[r2SCAN] bcc tantalum metal, vacancy-assisted diffusion of substitutional Mn on Ta sites, path: the lowest for long-range travel (remark: the same calculation in PBEsol missed its lab check): lowest principal value of the saddle's elastic dipole less the ground state's orientation average (positive if it expands the crystal) = 5.6 eV, middle principal value of the saddle's elastic dipole less the ground state's orientation average (positive if it expands the crystal) = 8.6 eV, highest principal value of the saddle's elastic dipole less the ground state's orientation average (positive if it expands the crystal) = 8.6 eV
[scalar-relativistic LDA] neutral Al atom interacting with a neutral Mo atom in vacuum, lowest state found, head-on (180° c.m. scattering), c.m. energies (remark: not checked against measurements): distance of closest approach (at 1000 eV) = 0.510 Å, distance of closest approach (at 3000 eV) = 0.3388 Å
[HISS] extra hydrogen atom in an interstitial position near the Al2O3/SiC(0001) boundary (4H polytype), 4.9 Å into the amorphous Al2O3 from interface 1, the Si face, (0001), of 4H-SiC against Al2O3, bonded to 1 O at charge +1, bonded to 2 Al at charge -1 (remark: one site in one model; its depth differs with its charge; the same calculation in HSE06 missed its lab check): effective correlation energy U (charge 0) = -3.68 eV
[r2SCAN] Al-doped Σ5 (001) twist grain boundary in bcc Mo, one segregated atom for every 0.99 nm² of boundary (remark: only its sign was checked against measurements): Rice-Wang change in the work of separation per solute atom (negative if embrittling) (solute left where the cleavage finds it) = -0.77 eV, change in the work of separation per area (solute left where the cleavage finds it) = -0.12 J/m²
[PBE0-D3(BJ)/SMD//B3LYP-D4 with no outer waters and a literature proton hydration energy] the aqueous equilibrium [VO(O2)(OH)(H2O)3] ⇌ [VO(O2)(OH)2]⁻ + 2 H2O + H⁺, ligand, in any protonation state: peroxide (remark: the same calculation in ωB97M-V/SMD missed its lab check; the method's mean absolute error on like measurements is 4.1 log units): pKa at 25 °C = -7.1
[LAK on r2SCAN geometries] non-crystalline Ga-Zn oxide of metal composition Ga:Zn = 1:1, Zn atom (bonded to 5 O at 1.95 to 2.23 Å), non-defective cell, melt-quench realization 1 (remark: such values missed their lab check; a learned potential made the glass): quadrupole coupling C_Q of ⁶⁷Zn = 13.8 MHz
[HSE06-D3(BJ)//r2SCAN+rVV10] CuCl2(001) surface, reaction Cu* + NH3(g) → Cu(NH3)* at a top Cu atom (originally bonded to 4 Cl), 1.67 nm² surface cell (remark: not checked against measurements; a lower magnetic state may exist): reaction energy of the ligand's uptake = -0.09 eV
[PBEsol] F on O's site in a stack of amorphous HfO2 between TiN(001) electrodes with 5.2 more O per nm², 1.9 Å from the electrode's outer plane at interface 1, at a site bonded to 1 Hf + 1 Ti, 8.6×10¹³ per cm² (remark: one site in one model; only its sign was checked against measurements): shift of the electron barrier (positive if the effective work function rises) = -0.09 eV
[PBE0-D3(BJ)//ωB97X-D3(BJ)] gaseous RuCl(NH2), name: amidochlororuthenium (remark: not checked against measurements; not a one-electron transition, so may not be a spectrum's first strong band): anion vertical detachment energy = 1.80 eV
[LAK on r2SCAN geometries] InGaZnO4 (R3m) with Y on 25% of the In sites (3.1×10²¹ cm⁻³), crystal with Ga and Zn in separate layers, periodic array of neutral dopants, at the undoped r2SCAN lattice, no spin-orbit coupling (remark: not checked against measurements): number of free carriers per dopant in the host's bands = 0.00
[ωB97M-V//ωB97X-D3(BJ)] the gas-phase abstraction Ir(MeCp)(cod) + H → Ir(cyclo[C(CH2)CHCHCHCH])(cod) + H2, cod: 1,5-cyclooctadiene (remark: this method missed its lab check on transition metals' reaction enthalpies): reaction enthalpy at 298 K = -44.4 kJ/mol, Gibbs energy of reaction at 100 °C and 1 bar = -50.5 kJ/mol, Gibbs energy of reaction at 200 °C and 1 bar = -52.4 kJ/mol, Gibbs energy of reaction at 300 °C and 1 bar = -54.4 kJ/mol, Gibbs energy of reaction at 400 °C and 1 bar = -56.4 kJ/mol
[transition-state theory on rev-vdW-DF2//r2SCAN+rVV10 (no better than guessing on published processes)] bare Ru(0001) versus methylated amorphous SiO2 (a model of SiOCH), with 2.8 Si-CH3 and 1.4 OH per nm², initial uptake of bis(ethylcyclopentadienyl)ruthenium after the inhibitor acetylacetone (enol) (100 Pa; a layer with a one-molecule gap in each cell wherever it stays), precursor at 10 Pa (remark: this method missed its lab check on sticking probabilities; first steps on ideal surfaces, not a film's selectivity; one patch of a glass that a learned potential made; the limits are for a further step that takes 1 s or no time; the slab may have a lower form; this approach missed its lab check on selectivity; uptake on Ru(0001) may be too high; uptake on SiOCH may be too high): lower limit of log10 of the uptake rate on Ru(0001) over that on SiOCH (150 °C) = 17.8, upper limit of log10 of the uptake rate on Ru(0001) over that on SiOCH (150 °C) = 20.7
[PBEsol (partly with r2SCAN force constants) + T-matrix and Boltzmann transport] rutile SnO2 in P42/mnm, Nb on Sn's site, charge +1, no free-carrier scattering, 1e20 defects/cm³, averaged over directions (remark: the same calculation in r2SCAN missed its lab check on dopants that give free carriers; the defect's scattering is probably a little low; the change in the bonds probably reaches beyond the atoms calculated): lattice thermal conductivity at 200 K = 52.1 W/(m K), lattice thermal conductivity at 400 K = 24.3 W/(m K), lattice thermal conductivity at 600 K = 15.7 W/(m K)
[PBEsol] cubic platinum (Pt) in Fm-3m, 1/2⟨110⟩ dislocation of edge character, b ∥ ⟨110⟩ with b = 1/2⟨110⟩, ξ ∥ ⟨112⟩, (111) glide plane, periodic array of dipoles with cores spaced 25 Å (remark: not checked against measurements; includes a splitting whose width the cell sets): core energy (core radius b) = 0.091 eV/Å
[r2SCAN] cubic copper (Cu) in Fm-3m, self-supporting film (orientation (111), thickness 3.1 nm), thickness: 15 atomic layers, top-side adsorbate: ordered H at 9 atoms/nm², temperature: 300 K, transport direction: [10-1], partitioning: atomic-sphere projection: share of the ballistic conductance (layer 6 from the top) = 6.7 %, share of the ballistic conductance (layer 7 from the top) = 6.7 %, share of the ballistic conductance (layer 8 from the top) = 6.7 %, share of the ballistic conductance (layer 9 from the top) = 6.8 %, share of the ballistic conductance (layer 10 from the top) = 6.6 %, share of the ballistic conductance (layer 11 from the top) = 6.7 %
[HSE06 ΔSCF on r2SCAN+rVV10 geometries] amorphous Al2O3 with 7.2 OH groups/nm², surface Al atom (bonded to 5 O, and to F of the adsorbate; 2.0 Å below the adsorbate-free surface's top heavy atom) beside intact adsorbed CH3F, adsorbed at an areal density of 0.90/nm² (remark: its lab check passed, but had no case like this; one small patch, and a learned potential made the glass; the surface is metastable, as it has a lower form): core-level Al 2p3/2 binding-energy shift (relative to the substrate's own line) = 0.92 eV